First-principles data

YbFCl in #129 | WC | median energy of the optical transitions 8.223 eV